Computed values

BLYP predicts that GaAlInSc3N6 (Cm) (remark: doubtful: it includes the strain energy of another functional's geometry) has a ΔE_mix vs. Cm Sc3InAl2N6 and Cm Sc3InGa2N6 of 1.729 meV per atom.